First-principles data

At the r²SCAN level, a Zn atom (neighbours O at 1.97, 1.99, 2.08, 2.11 and 2.27 Å; H at 1.83 Å; nearest metal Zn at 3.12 Å; 1.83 Å from the defect) at interstitial H (charge 0; as H on metal; nearest metals Zn at 1.8 Å, Ga at 2.0 Å, Zn at 2.7 Å, In at 3.1 Å and Ga at 3.1 Å) in amorphous InGaZnO4 (cooled at 270 K/ps) (remark: a learned potential made the glass; the structure isn't a minimum in HSE06; this form is never the stable one in HSE06) shows a s-like net spin within the atom's PAW radius of -0.011 electrons, a p spin population ρp inside the atom's PAW sphere of 0.001 electrons and a d contribution to the atomic spin moment inside the PAW sphere of 0.061 electrons.